Computed values

We ran HSE06 on tetragonal Ba2GeO4 (barium orthogermanate) (I4/mmm, No. 139) (-1% axial strain in the [001] direction) and found that its volume is 14.7 Å³/atom.
We ran WC on tetragonal GaInTi2 (P4/mmm, No. 123) and found that its volume is 17.0 Å³/atom.
We ran r2SCAN on rhombohedral HfPtS2 (R-3m, No. 166) and found that its volume is 20.2 Å³/atom.
We ran HSE06+D3(BJ) on WHfMo2S8 (P-6m2) and found that its volume is 17.6 Å³/atom.